perovskite CrTlO3
functional: r2SCAN+U with spin-orbit coupling
canting angle: 0.68 °
weak moment per magnetic atom: 0.033 μB